First-principles data

vdW-DF2 run on Sr3Ta4O12 [Im-3], Zr substituting for Sr, 1 in 6 (remark: doubtful: it includes the strain energy of another functional's geometry) finished: energy of substitution = 4.27 eV